Computed values

| crystal | system | functional | result |
|---|---|---|---|
| 6-atom Mn nanocluster on the clean (10-10) face of wurtzite-type ZnO | most favorable stacked or standing-up configuration | r²SCAN+rVV10 | shortest Mn-Mn distance within the cluster 2.65 Å; shortest distance to a surface O atom 1.98 Å; net Bader charge on the cluster 3.02 e; net Hirshfeld spin moment on the cluster 9.0 μB; adhesion energy against the free cluster frozen in this shape (positive if bound) 9.49 eV |
| Mn6 cluster adsorbed on monolayer MoTe2 | most stable isomer lying flat on the surface | r²SCAN+rVV10 | shortest Mn-Mn distance within the cluster 2.65 Å; shortest distance to a surface Te atom 2.77 Å; net Bader charge on the cluster 1.78 e; net Hirshfeld spin moment on the cluster 0.1 μB; adhesion energy against the free cluster frozen in this shape (positive if bound) 4.04 eV |